Calculated properties

compound	symmetry	case	theory	remark	result	lab value
LaKO2	#166	-	r2SCANh	-	calculated lowest direct bandgap 5.03 eV; calculated band gap with SOC 4.95 eV; D_calc 4.70 g/cm³; E_compound − E_competing phases -113 meV atom⁻¹	density = 4.68 g/cm³ (α-NaFeO2 type, powder, directly measured, not X-ray density)
Ti4SiN2	Cmcm	(023) surface	DFT-r2SCAN	-	surface formation energy 2.2 J/m2	-
GaLuN2	#33	-	DFT-HSE06	-	calculated energy gap 3.6 eV	-
Ga3IrY3	#63	-	DFT-r2SCAN	-	heat of formation -0.8 eV atom⁻¹	-
Cu2YSb2 (1 1 3) surface	#129	-	r2SCAN+rVV10	-	electron work function 4.1 eV	-
SbSiTe3	#148	-	vdW-DF-cx	-	cell volume per atom 31 Å³ per atom	-
AlSiP3	#62	-	DFT-r2SCAN	-	absorption length at 30.4 nm (TDDFT) 279.8 nm; absorption length at 58.4 nm (TDDFT) 38.7 nm; TDDFT reflectance at 30.4 nm 0.26 %; TDDFT reflectance at 58.4 nm 11.7 %	-
Ga4CdBaO8	#44	-	DFT-r2SCAN	-	bulk modulus K 101 GPa	-
HfO2	#29	-	PBE0	without LO-TO splitting	highest Γ-point phonon frequency 746 cm-1	HfO2 (monoclinic, P21/c): highest zone-centre phonon = 774 cm⁻¹ (highest Raman-active mode, Raman spectroscopy)
AuSc3O	#74	-	DFT-r2SCAN	-	net spin moment 0.0 μB per atom	-
LaNi2GeAs	P4/nmm	-	DFT-r2SCAN	-	heat of formation -0.9 eV atom⁻¹	-
Bi4Te5Se	C2/m	-	r2SCAN+rVV10	-	net spin moment 0.0 μB per atom	-
Nd3Ga3Al2SnO14	P321	-	DFT-r2SCAN	-	cell volume per atom 13 Å³ per atom	-
Sn2Y	#63	-	DFT-r2SCAN	-	D_calc 6.85 g/cm³; E_compound − E_competing phases -21 meV atom⁻¹; cohesive energy of the solid 4.16 eV atom⁻¹; DOS at EF 0.39 per eV per atom	-
NbCo2B	P21/c	-	DFT-PBEsol	-	rigidity modulus 126 GPa; Young's modulus 329 GPa	-
In6Au4Rb	#187	-	DFT-r2SCAN	-	bulk modulus K 64 GPa	-